crystal & system & functional & remark & ¹⁷O QCC (C_Q) [MHz] \\
\hline
amorphous In-Ga oxide (In:Ga = 2:1) & O atom (bonded to 2 In and 2 Ga at 1.82 to 2.53 Å), defect-free, quenched sample 6 & HSE06 on r2SCAN geometries & such values missed their lab check; a learned potential made the glass & -3.16 \\
amorphous In-Ga-Zn oxide (In:Ga:Zn = 10:1:1) & O atom (bonded to 2 In and 1 Ga; to 3 In and 1 Ga without the defect; 2.37 Å from the defect) at an O vacancy (charge +2; the missing O was bonded to 2 In and 1 Ga; nearest metals Ga at 2.1 Å, In at 2.4 Å, In at 2.4 Å, Zn at 2.9 Å and In at 3.5 Å) & LAK on r2SCAN geometries & such values missed their lab check; a learned potential made the glass & 4.55 \\